Computed values

| compound | space group | theory | energy relative to wurtzite [meV per atom] |
|---|---|---|---|
| hexagonal zinc sulfide ZnS | P6_3/mmc | LDA | 304.0 |